Computed values

Q: What does r2SCAN give for an O atom (bonded to 1 In, 2 Ga and 1 Zn; to 1 In and 2 Ga without the defect; 2.45 Å from the defect) at interstitial H (charge -1; as H on metal; nearest metals In at 1.8 Å, Ga at 2.1 Å, Ga at 2.6 Å, Ga at 2.8 Å and Ga at 2.8 Å) in a-InGaZnO4 cooled at a rate of 3 × 10¹² K/s (remark: such values missed their lab check; a learned potential made the glass; usually not the lowest form at this charge; includes a lasting rearrangement of the glass)?
A: The oxygen-17 quadrupolar coupling C_Q is 2.81 MHz and the EFG asymmetry parameter η is 0.29.

Task: estimate the HSE06 on r²SCAN geometries result for an O atom (bonded to 4 In; 3.18 Å from the defect) at an O vacancy (charge +2; the missing O was bonded to 4 In; nearest metals In at 2.3 Å, In at 2.3 Å, In at 2.5 Å, In at 3.0 Å and In at 3.2 Å) in amorphous indium gallium oxide with an atomic In:Ga ratio of 3:1 (remark: such values missed their lab check; a learned potential made the glass; includes a lasting rearrangement of the glass).
Answer: oxygen-17 quadrupolar coupling C_Q 4.38 MHz

Q: What does r²SCAN with semicore states give for an O atom (bonded to 1 In and 3 Zn at 1.95 to 2.12 Å) in amorphous indium gallium zinc oxide with an atomic ratio of In:Ga:Zn = 1:3:2 (defect-free, quenched sample 7) (remark: such values missed their lab check; a learned potential made the glass; the sign means little, as η is near 1)?
A: The oxygen-17 quadrupolar coupling C_Q is 2.13 MHz.

Q: What does r²SCAN with semicore states give for an O atom (bonded to 3 In at 2.04 to 2.07 Å) in amorphous In2O3 (a-In2O3) (defect-free, quenched sample 3) (remark: such values missed their lab check; a learned potential made the glass)?
A: The oxygen-17 quadrupolar coupling C_Q is 4.51 MHz.

Q: What does HSE06 on r²SCAN geometries give for an O atom (bonded to 1 In, 1 Ga and 2 Zn; 3.74 Å from the defect) at interstitial H (charge +1; as a hydroxyl; nearest metals Ga at 2.5 Å, In at 2.7 Å, In at 3.0 Å, In at 3.3 Å and Zn at 3.5 Å) in amorphous indium gallium zinc oxide with an atomic ratio of In:Ga:Zn = 2:1:1 (remark: such values missed their lab check; a learned potential made the glass)?
A: The oxygen-17 quadrupolar coupling C_Q is -2.35 MHz.

Q: What does r²SCAN with semicore states give for an O atom (bonded to 2 In, 1 Ga and 1 Zn at 1.98 to 2.34 Å) in amorphous indium gallium zinc oxide with an atomic ratio of In:Ga:Zn = 5:1:6 (defect-free, quenched sample 3) (remark: such values missed their lab check; a learned potential made the glass; the sign means little, as η is near 1)?
A: The oxygen-17 quadrupolar coupling C_Q is 3.04 MHz.

Task: estimate the r2SCAN result for an O atom (bonded to 1 In and 2 Ga; 2.90 Å from the defect) at an O vacancy holding two H (charge 0; as two H on metals; the missing O was bonded to 1 In and 2 Ga; nearest metals Ga at 1.9 Å, In at 2.4 Å, In at 3.1 Å, Ga at 3.3 Å and Ga at 3.4 Å) in amorphous indium gallium oxide with an atomic In:Ga ratio of 1:2 (remark: such values missed their lab check; a learned potential made the glass; includes a lasting rearrangement of the glass).
Answer: oxygen-17 quadrupolar coupling C_Q 5.77 MHz and EFG asymmetry parameter η 0.52

Task: estimate the r2SCAN result for an O atom (bonded to 2 Ga and 1 Zn; 2.87 Å from the defect) at interstitial H (charge -1; as H on metal; nearest metals Ga at 1.6 Å, In at 2.5 Å, Zn at 3.3 Å, Zn at 3.3 Å and In at 3.3 Å) in amorphous indium gallium zinc oxide with an atomic ratio of In:Ga:Zn = 2:2:1 (remark: such values missed their lab check; a learned potential made the glass; usually not the lowest form at this charge).
Answer: oxygen-17 quadrupolar coupling C_Q -3.60 MHz and EFG asymmetry parameter η 0.71